First-principles data

Q: What does one-shot HSE06 on r2SCAN+rVV10 orbitals and geometries give for a freestanding HfO2 membrane with (100) faces and 6 cation layers, derived from the polar oIII polymorph (Pca2_1) (polar along c, 1×2 lateral cell, bare faces, Nb–N co-doping (1 Nb for Hf, 1 N for O) per 51 Å², at the first subsurface cation layer) (remark: not checked against measurements; the doped film is only metastable; the k-mesh can miss a band edge)?
A: The vacuum level on the side nearer the dopants minus the valence band edge energy is 8.29 eV, the IE (face away from the dopants) is 8.45 eV, the surface electron affinity on the side of the slab closer to the dopants is 3.57 eV, the electron affinity χ on the far side of the film is 3.73 eV and the calculated band gap (counting any surface states) is 4.72 eV.

Q: What does PW6B95-D3(BJ)//ωB97X-D3(BJ) give for the reactant complex of the gas-phase reaction Ru(acac)2(CO) + C6H5OH → RuH(OC6H5)(acac)2(CO) (singlet; second reactant: a molecular model of a phenolic hydroxyl; surface modeled: an oxidised carbon mask, or a resist; acac: acetylacetonate) (remark: not checked against measurements)?
A: The enthalpy at 298 K with respect to the infinitely separated reactants is -71.9 kJ mol⁻¹.

Q: What does ωB97M-V/SMD//B3LYP-D4 give for aqueous H2O2/H3O⁺ oxidation of the Ga-P bond in the GaP model cluster Ga(OH)2(H2O)-PH2 (3 more explicit waters, c(etchant) = 1 mol/L, etchant preassembled, oxidation in multiple steps) (remark: this method missed its lab check; probably too high, as this functional overestimates saddles with a long O-O bond; the metal has fewer neighbors than in many solids, so may react far more easily than its film; the metal may hold too few waters; ωB97M-V's barriers on metals are below measured ones)?
A: The implicit solvation term in ΔG‡ (25 °C) is 44.7 kJ mol⁻¹, the ΔZPE term of the free-energy barrier ΔG‡ at 25 °C is -12.6 kJ mol⁻¹, the thermal enthalpy component of the free energy barrier at 25 °C is 0.0 kJ mol⁻¹ and the activation entropy term −TΔS‡ at 25 °C is 0.3 kJ mol⁻¹.

Q: What does optB88-vdW//rev-vdW-DF2 give for the reaction CH3CH2OH* + F* → CH3CH2O* + HF* on Ru(0001) precovered with 11.8 F per nm² (1.02 nm² cell) (remark: the same calculation in rev-vdW-DF2 missed its lab check on clean surfaces' barriers; an adsorbed state may be short-lived)?
A: The reverse Ea relative to isolated adsorbed products is 1.32 eV.